{"compound": "trigonal SrCd₂As₂", "space_group": "P3̄m1, #164", "method": "HSE06", "electronic permittivity": 10.6, "refractive index": 3.26, "birefringence": 0.158, "reflectance below the gap": 0.282, "electronic polarisability [Å³ per formula unit]": 23.2}
{"compound": "tetragonal Sc₂MgGa₂", "space_group": "P4/mbm, #127", "method": "r2SCAN", "resistivity at 300 K (a) [μΩ cm]": 50, "resistivity at 300 K (c) [μΩ cm]": 30}
{"compound": "C15 Laves phase TaV₂", "method": "r2SCAN", "superconducting gap [meV]": 2.4, "gap spread [%]": 50, "London penetration depth [nm]": 89, "coherence length [nm]": 6.8, "Sommerfeld coefficient with phonon enhancement [mJ/(K² mol of formula units)]": 33, "states of both spins at Fermi level [per eV per atom]": 2.23}
{"compound": "monoclinic Zn₂ZrF₈", "space_group": "C2/m, #12", "system": "T = 300 K", "method": "r2SCAN", "lattice thermal conductivity [W/(m K)]": 2.3, "isotopically pure lattice thermal conductivity [W/(m K)]": 2.4, "lattice thermal conductivity in 100 nm grains [W/(m K)]": 2.0, "lattice thermal diffusivity [mm²/s]": 0.84, "isochoric heat capacity [MJ/(m³ K)]": 2.80, "heat capacity weighted anharmonic linewidth percent of frequency": 7.0}
{"compound": "orthorhombic CuSnAsS₄", "space_group": "Imma, #74", "method": "r2SCAN + SOC", "remark": "The undoped crystal's own electrons and holes change the coefficient by 10 μV/K or more up to 10¹⁸ per cm³ at 300 K, up to 10¹⁹ at 600 K and up to 10²⁰ at 900 K, and the second set's often at heavier doping and lower temperature too. Those values, of which some even have their sign reversed, hang on the gap, and on giving electrons and holes the same relaxation time. r2SCAN usually makes a gap too narrow. HSE06 gives these bands a gap of 0.66 eV", "undoped conductivity over relaxation time (c, 300 K) [×10¹⁸ per Ω m s]": 0.0076, "undoped conductivity over relaxation time (c, 600 K) [×10¹⁸ per Ω m s]": 0.41, "undoped conductivity over relaxation time (c, 900 K) [×10¹⁸ per Ω m s]": 2.1}
{"compound": "trigonal Hf₂S", "space_group": "P3̄m1, #164", "method": "PBEsol + SOC", "phonon energy below which half of the resistivity at 77 K lies [meV]": 14}
{"compound": "monoclinic NdEr₃S₆", "space_group": "P2₁/m, #11", "method": "r2SCAN", "remark": "without LO-TO splitting", "highest zone-center phonon frequency [cm⁻¹]": 349}
{"compound": "monoclinic Ti₂GeSi", "space_group": "P2₁/m, #11", "system": "Ti 2p level, reference: titanium, in space group 194", "method": "r2SCAN", "binding energy from the Fermi level [eV]": 454.02, "binding energy shift [eV]": 0.22, "initial state part of the shift [eV]": 0.17, "screening part of the shift [eV]": 0.05}
{"compound": "α-VO(TeO₃)", "system": "T = 300 K", "method": "r2SCAN+U", "median free path (heat carriers) [nm]": 65, "median speed (heat carriers) [km/s]": 2.7, "median lifetime (heat carriers) [ps]": 21}
{"compound": "orthorhombic Cs₂S₃", "space_group": "Cmc2₁, #36", "method": "r2SCAN and r2SCAN+rVV10", "refractive indices for light polarised (along a)": 2.053, "refractive indices for light polarised (along b)": 1.840, "refractive indices for light polarised (along c)": 1.869}
{"compound": "rhombohedral Ca₂SeS", "space_group": "R3̄m, #166", "method": "r2SCAN", "rms displacement along one axis at 298 K (Ca) [Å]": 0.092, "rms displacement along one axis at 298 K (Se) [Å]": 0.087, "rms displacement along one axis at 298 K (S) [Å]": 0.089}
{"compound": "tetragonal In₄GeSb₂Te", "space_group": "I4̄2m, #121", "system": "n-type carriers", "method": "HSE06 + SOC", "Seebeck coefficient at 900 K (doping 1e+18 per cm³) [μV/K]": -142, "Seebeck coefficient at 900 K (doping 1e+19 per cm³) [μV/K]": -114}
{"compound": "monoclinic CaBO₂(OH)", "space_group": "P2₁/c, #14", "system": "T = 600 K", "method": "r2SCAN", "frequency below which heat is carried (50%) [cm-1]": 75, "frequency below which heat is carried (90%) [cm-1]": 223}
{"compound": "delafossite CuTaN2", "space_group": "R-3m", "method": "HSE06", "electronic permittivity": 10.1, "refractive index": 3.17, "birefringence": 0.452, "reflectance below the gap": 0.271, "electronic polarisability [Å³ per formula unit]": 8.87}
{"compound": "MnIrS3", "space_group": "R-3", "system": "at 600 K", "method": "r2SCAN", "cubic forces at classical thermal displacements percent of harmonic": 22, "four phonon percent of heat carrying phonons scattering": 7, "tunnelling percent of conductivity": 6}
{"compound": "rhombohedral Li₈IrO₆", "space_group": "R3̄, #148", "method": "PBEsol+U", "strongest infrared line [cm-1]": 563, "strongest infrared line's intensity [km/mol]": 4282, "total infrared intensity [km/mol]": 8627, "highest polar longitudinal frequency [cm-1]": 734}
{"compound": "cubic SnV₄S₈", "space_group": "F4̄3m, #216", "method": "r2SCAN+U and PBEsol+U", "largest shear thickness coupling k2 [%]": 0.2, "largest clamped film e31f [C/m²]": 0.15, "largest harvesting figure [GPa]": 0.19}
{"compound": "tetragonal RhGa₄Al", "space_group": "I4/mcm, #140", "method": "r2SCAN", "resistivity at 300 K [μΩ cm]": 57.0}
{"compound": "monoclinic Lu₂Hf₂O₇", "space_group": "C2/m, #12", "method": "r2SCAN", "remark": "without LO-TO splitting", "highest zone-center phonon frequency [cm⁻¹]": 880}
{"compound": "cubic In₂Sn₂O₇", "space_group": "Fd3̄m, #227", "method": "r2SCAN", "volume [Å³ per atom]": 12.2}
{"compound": "monoclinic Ag₂Ga₂SeS₃", "space_group": "C2, #5", "method": "r2SCAN", "elastic constant (C46) [GPa]": -5.9}
{"compound": "triclinic HfTiO₄", "space_group": "P1, #1", "method": "r2SCAN", "static dielectric constant": 35.5, "expt.": "HfTiO4 (Pbcn): static permittivity 33.3 (ceramic, quenched (high) form)"}
{"compound": "tolbachite (CuCl₂)", "system": "T = 300 K", "method": "r2SCAN+rVV10", "cubic forces at classical thermal displacements percent of harmonic": 21, "four phonon percent of heat carrying phonons scattering": 24, "tunnelling percent of conductivity": 2}
{"compound": "ZnGaON", "space_group": "Pmc21", "method": "r2SCAN", "electron Frohlich coupling": 0.591, "electron polaron binding [meV]": 43, "electron polaron mass [m_e]": 0.19, "hole Frohlich coupling": 1.74, "hole polaron binding [meV]": 128, "hole polaron mass [m_e]": 1.6}